Calculated properties

Q: What does r2SCAN+rVV10 give for a vacuum-separated HfO2 (-101) slab containing 8 cation layers and constructed from the monoclinic structure (space group P21/c) (3 O replaced by 2 F apiece on each surface per 35 Å² cell) (remark: not checked against measurements)?
A: The vertical distance from cation layer 1 to cation layer 2, counted from the surface and averaged over the upper and lower faces is 2.155 Å, the vertical distance from cation layer 2 to cation layer 3, counted from the surface and averaged over the upper and lower faces is 2.016 Å, the vertical distance from cation layer 3 to cation layer 4, counted from the surface and averaged over the upper and lower faces is 1.954 Å and the vertical distance from cation layer 4 to cation layer 5, counted from the surface and averaged over the upper and lower faces is 1.955 Å.

Task: estimate the r²SCAN result for a substitutional carbon impurity at the oxygen site neighboring a substitutional nitrogen impurity at the oxygen site (C(O)–N(O)) in ordered Hf0.5Zr0.5O2 (space group Pc) (polar orthorhombic phase, alternating Hf and Zr (001) planes, charge state +1, at the O site coordinated by 2 Hf (2.12–2.24 Å) and 2 Zr (2.15–2.26 Å) and the O site coordinated by 2 Hf (2.13–2.25 Å) and 2 Zr (2.13–2.26 Å)).
Answer: ⟨q_Bader⟩ over 3 O atoms at 3.1 Å from the defect centre -1.33 e, ⟨q_Bader⟩ over 2 Hf atoms at 3.1 Å from the defect centre 2.62 e, Bader charge of one O atom 3.5 Å from the defect center -1.36 e, Bader charge of one O atom 3.7 Å from the defect center -1.35 e, Bader charge of one O atom 4.5 Å from the defect center -1.35 e and Bader charge of one O atom 5.1 Å from the defect center -1.30 e

Q: What does ωB97M-V//r2SCAN+rVV10 give for the reaction Ru(tmm)(CO)3 → Ru(tmm)(CO)2* + CO (Ru(tmm)(CO)3 = tricarbonyl(trimethylenemethane)ruthenium) at a full inhibitor layer of benzenethiol (bound by PhSH + NH2* → C6H5S* + NH3; 3.4 per nm²) on amorphous Si3N4 with 4.3 NH2 and 4.3 NH per 100 Å² of surface (1.16 nm² supercell) (remark: not checked against measurements; its edge-sharing tetrahedra may be unusually reactive; one patch of a glass that a learned potential made; the slab has a lower form)?
A: The E(adsorbed products) − E(separated reactants) is 2.16 eV and the overall reaction energy, separated reactants to separated products is 2.32 eV.

Task: estimate the rev-vdW-DF2 result for the band of the bend of OH bonded to two Al (the 3rd highest in wavenumber of 4 such; 2 modes per cell) at the reacting site after the step O-H* + MoOCl4 → O-MoOCl3* + HCl on hydroxylated α-Al2O3(0001) slab bearing 15.3 bridging OH per square nanometer of surface (cell area 1.4 nm²) (remark: such values missed their lab check in r2SCAN+rVV10; the product may have lower forms; less sure, as it couples to atoms that were held).
Answer: harmonic freq. (intensity-weighted avg.) 822 cm^-1

Task: estimate the DD-PBE0 on HSE06 geometries result for a substitutional iridium impurity at the gallium site (Ir(Ga)) in IGZO (space group P2/m) (Ga and Zn ordered in rows, charge +1, spin 1/2, about Cs symmetry, nucleus: Ga with 5 O at 1.89 to 2.23 Å, 3.16 Å from the atom with the most spin).
Answer: ⁶⁹Ga quadrupole coupling constant 9.34 MHz and site spin magnetisation (Voronoi-cell integration) -0.001 electrons

Task: estimate the LDA + Landauer transport result for Mn substituting for Al at the Σ5 (210)[001] symmetric tilt grain boundary in L12 Al3Sc (0.89 at/nm² of solute) (remark: the same calculation in r2SCAN missed its lab check on pure metals' clean boundaries; what a magnetic solute adds depends strongly on the functional; may not be converged).
Answer: added area-specific resistance vs. the undoped boundary 0.44 fΩ m², resistance-area product 1.92 fΩ m², average probability of electron reflection 52.6 % and Landauer conductance per unit area 0.2736 ×10¹⁵ S/m²

Task: estimate the PBE0-D3(BJ) result for the gas-phase reaction [InCl2(OtBu)]2 → 2 InCl2(OtBu) (remark: not checked against measurements).
Answer: ΔH_298K of dissociation 249.4 kJ mol⁻¹ and ΔrS(298 K, 1 bar) 215 J/(mol K)

Q: What does r2SCAN+rVV10 give for a full inhibitor layer of (dimethylamino)trimethylsilane (bound by SiMe3(NMe2) + H* → SiC3H9* + C2H7N) on a-SiO2 slab with 4.1 surface OH per nm² (grafting density 2.8 molecules/nm², 1.45 nm² simulation cell) (remark: this method missed its lab check on layers' densities and losses; one patch of a glass that a learned potential made; the slab has a lower form)?
A: The average reaction energy per molecule is -0.89 eV and the reaction energy for reinstating the most weakly bound molecule in the layer is -0.66 eV.

Task: estimate the transition-state theory on r2SCAN+rVV10 result for Mo(CO)6 adsorbed on a full inhibitor layer of trimethoxy(phenyl)silane (bound by SiPh(OMe)3 → SiC9H13O3* + ½ H2; 1.3 per nm²), less one molecule per cell, on pristine Mo(110) (1.54 nm² supercell) (remark: not checked against measurements; the adsorbed molecule has taken so much charge that it has all but reacted; with estimated vibrations).
Answer: Arrhenius desorption activation energy of the intact molecule at 250 °C 5.42 eV, log10(A_des / s⁻¹) for molecular desorption at 250 °C 20.5, log10 of the molecular desorption rate constant in s⁻¹ at 150 °C -44.1, log10 of the molecular desorption rate constant in s⁻¹ at 250 °C -31.7 and log10 of the molecular desorption rate constant in s⁻¹ at 350 °C -23.3

Task: estimate the r2SCAN+rVV10 result for Ag_5 cluster adsorbed on W(110) (most stable flat-lying geometry).
Answer: r_min(Ag-Ag) within the cluster 2.85 Å, nearest-neighbor distance to a surface W atom 2.70 Å, net Bader charge of the cluster -0.95 e, net spin magnetization of the cluster by Hirshfeld partitioning 0.0 Bohr magnetons and metal–support adhesion energy of the whole cluster, with the free cluster held in its adsorbed shape (positive if bound) 10.09 eV

Task: estimate the transition-state theory on HSE06-D3(BJ)//r2SCAN+rVV10 result for the reaction OH* + BuSH → SBu* + H2O (BuSH = butanethiol) on hydroxylated monoclinic ZrO2(-111), with 4.5 bridging OH per nm² (1.33 nm² cell, gas at 10 Pa) (remark: r2SCAN+rVV10 missed its lab check on sticking probabilities; includes a rearrangement of the surface; no saddle was found).
Answer: log10(net TOF / s⁻¹) at 150 °C, without competing reactions 4.4, log10(net TOF / s⁻¹) at 250 °C, without competing reactions 4.4, log10(net TOF / s⁻¹) at 350 °C, without competing reactions 4.3 and log10(net TOF / s⁻¹) at 450 °C, without competing reactions 4.3

Q: What does RPBE//rev-vdW-DF2 give for the dissociation of adsorbed RuO2 into adsorbed RuO and O on C-precovered Ru(0001) (3.9 C atoms per nm²) (surface cell area 1.02 nm²) (remark: the search may have missed a lower arrangement of the layer; the clean surface was searched harder than the layer)?
A: The coverage-induced shift of the transition-state energy from its clean-surface value, both relative to the gas phase is 0.17 eV.